First-principles data

compound  symmetry  theory  formation energy [eV per atom]
Zr3GeP  Cmcm  PET-OMAD-S (machine-learned potential)  -1.05